Task: estimate the r2SCAN+rVV10 result for Cs2HfCl4F2 (C2/m).
Answer: principal component of the electric field gradient at the cesium site -0.51 ×10²¹ V/m², η of the EFG at Cs 0.34, unsigned quadrupole coupling constant (QCC) of Cs 0.042 MHz, highest Cs NQR frequency 0.009 MHz, principal component of the electric field gradient at the hafnium site -37.0 ×10²¹ V/m² and η of the EFG at Hf 0.04

Task: estimate the r2SCAN+U result for MgCo2F6 (R3).
Answer: incompressibility 70 GPa

Task: estimate the r2SCAN meta-GGA result for ScNiAl4 (Cmcm).
Answer: Sc 3d PDOS at E_F (states/eV/Sc atom) 0.65, Ni 3d PDOS at E_F (states/eV/Ni atom) 0.24 and Al 3p PDOS at E_F (states/eV/Al atom) 0.19

Q: What does r2SCAN meta-GGA give for rhombohedral Ca2MgZn16 (R3m)?
A: The free-carrier plasma energy without interband screening is 4.88 eV, the smallest principal value of unscreened ħω_p is 4.76 eV, the lowest plasmon energy is 11.80 eV, the −ε′/ε″ (633 nm) is 0.39, the solar energy absorption of an opaque layer is 27 % and the daylight transmittance of a 10 nm film is 13 %.

Q: What does r2SCAN meta-GGA give for monoclinic NaClO4·H2O (C2/c)?
A: The electron effective mass m_e* along the b direction is 0.56 m_e, the effective mass m_n* for electrons 4° away from the c axis is 0.59 m_e and the m_e* (4° from a*) is 0.63 m_e.

Q: What does r2SCAN+rVV10 give for Cs4RbCl5 (I4/mmm)?
A: The m*_DOS (electrons) is 0.42 m_e, the conduction band effective density of states N_c at 300 K is 6.9e+18 cm⁻³, the CB1–CB2 separation is 0.28 eV, the hole effective mass m_h* is 4.6 m_e, the m_dh* is 16 m_e and the effective DOS N_v (T = 300 K) is 1.5e+21 cm⁻³.

Q: What does r2SCAN meta-GGA give for CeAuAl (Pnma)?
A: The relative change in magnetic moment per unit volumetric strain, (dM/M)/(dV/V) is 0.90 and the bulk modulus (K) is 77.0 GPa.

Task: estimate the r2SCAN meta-GGA result for orthorhombic SrRu2Sn3 (Cmcm).
Answer: ε″ (interband, 3 eV) 9.3 and ε″ (interband, 5 eV) 11